Computed values

crystal; symmetry; system; theory; reflectance difference between polarizations at 300 nm [points]
LiMgGe; #216; wavelength: 300, thickness: 10; DFT-PBEsol; 0